compound  symmetry  case  functional  net magnetic moment [μB per atom]
Fe2PtNi5  Pmmm  -3.6% biaxial strain in the (100) plane  DFT (PBEsol)  1.16
Co$_{3}$Ag  P$\bar{6}$m2, hexagonal  -  WC  1.21